Simulation summary

* zirconium tin sulfide ZrSnS₄ [Imma]: PW91 (remark: doubtful: the gap is so narrow that the bands may be inverted) harmonic mean of the directional hole effective masses 0.681 m₀
* Br3 Cl1 Cr2 I2, 2D sheet: MS2 (remark: doubtful) harmonic mean of the directional hole effective masses 3.815 m₀
* Cd6 S3 Se5 Zn2 [Cm]: DFT-PBE harmonic mean of the directional hole effective masses 0.262 m₀
* ordered Sn₀.₂Si₀.₈C [Cm]: optB88-vdW harmonic mean of the directional hole effective masses 0.627 m₀
* Ge3 Pb1 S1 Se1 Te2 [Pm]: DFT (LDA) (remark: doubtful: the gap is so narrow that the bands may be inverted) harmonic mean of the directional hole effective masses 0.704 m₀
* ordered K₂Se₁.₅S₁.₅ [P1]: DFT-PBE (remark: doubtful) harmonic mean of the directional hole effective masses 1.915 m₀
* In1 Sb1 Se1 Te2 [R3m], 2D sheet, 3-layer stack: r²SCAN+D3(BJ) harmonic mean of the directional hole effective masses 0.601 m₀
* Cd6 Hg1 Se2 Te8 Zn3 [C2]: DFT-PBE (remark: doubtful: it relaxed to a cell whose proportions differ from the given one's by over 8%) harmonic mean of the directional hole effective masses 0.111 m₀, excess enthalpy over a mechanical mixture of I4̄m2 Cd₃Hg₂SeTe₄ and I4̄m2 Cd₃Zn₂SeTe₄ 0.638 meV atom⁻¹
* Al6 As2 P3 Sb1 [C2]: DFT-PBE harmonic mean of the directional hole effective masses 0.285 m₀
* tetradymite-type Sb2SeTe2 [R-3m], sheet, 3 layers: RPBE+D3(BJ) (remark: doubtful) harmonic mean of the directional hole effective masses 0.455 m₀
* In2Ga4As3P3 [Cm]: DFT-r2SCAN harmonic mean of the directional hole effective masses 0.155 m₀, excess enthalpy over a mechanical mixture of Cm InGa₂P₃ and Cm InGa₂As₃ 5.821 meV atom⁻¹
* As1 Ga1 P2 [Cm]: optB88-vdW harmonic mean of the directional hole effective masses 0.286 m₀
* ordered WSe₁.₅S₀.₅ [Cm]: optB88-vdW harmonic mean of the directional hole effective masses 0.785 m₀
* aluminum tantalum niobium oxide Al₂TaNbO₈ [Cmmm]: DFT-r2SCAN harmonic mean of the directional hole effective masses 1.633 m₀, excess enthalpy over a mechanical mixture of Cmmm AlNbO₄ and Cmmm AlTaO₄ 0.223 meV atom⁻¹
* ZnSiN₂ (zinc silicon nitride) [P3m1]: DFT-PBE harmonic mean of the directional hole effective masses 0.589 m₀, VRH shear modulus G 91.50 GPa, Hill-averaged Young's modulus 232.4 GPa, c11 300.9 GPa, c12 114.5 GPa
* LiGaO2 [P41212]: DFT-r2SCAN (remark: doubtful) harmonic mean of the directional hole effective masses 6.722 m₀